Computed values

Calculations on ZnTiBr6 [R-3, no. 148] with PBEsol yield a formation energy of -1.12 eV/atom.
With PBE, we obtain for Ba3MgSn4O12 [Pmm2] (remark: doubtful: it includes the strain energy of another functional's geometry) a formation energy of -2.04 eV/atom.
With PET-OMAD-S (machine-learned potential), we obtain for SrSiP2 [P3m1, no. 156] (remark: doubtful: it includes the strain energy of another functional's geometry) a formation energy of -0.17 eV/atom.
Calculations on Sc3Y2N5 [I4/mmm, no. 139] with r2SCAN (remark: doubtful: it includes the strain energy of another functional's geometry) yield a formation energy of -2.08 eV/atom.
Calculations on MoSbBr [P-6m2, no. 187] with PET-OMat-S (machine-learned potential) (remark: doubtful: it includes the strain energy of another functional's geometry) yield a formation energy of 0.13 eV/atom.
Calculations on ordered InP0.5As0.5 [R3m, no. 160] with PET-OMAD-S (machine-learned potential) yield a formation energy of -0.19 eV/atom.
Calculations on MoVS4 [P-6m2, no. 187] with rev-vdW-DF2 (remark: doubtful: it includes the strain energy of another functional's geometry) yield a formation energy of -1.04 eV/atom.
With PBEsol, we obtain for Hg4Se3Te [P3m1] a formation energy of -0.17 eV/atom.
With r2SCAN, we obtain for PdNiGeSi [Pm, no. 6] a formation energy of -0.39 eV/atom.
With PET-MAD-S 1.6 (machine-learned potential), we obtain for Ag2CuSn [P3m1, no. 156] a formation energy of 0.21 eV/atom.
Calculations on ordered MoAs0.5P0.5 [P-6m2, no. 187] with PBE (remark: doubtful: it includes the strain energy of another functional's geometry) yield a formation energy of -0.45 eV/atom.
With WC, we obtain for Ba3RhNbO7 [I4mm] (remark: doubtful: it includes the strain energy of another functional's geometry) a formation energy of -2.61 eV/atom.